First-principles data

Within MACE-MPA-0 (machine-learned potential), carbon dioxide [P3₂21, no. 154] (under 4 GPa) is found to have an enthalpy relative to the P41212 phase of 84.57 meV/atom.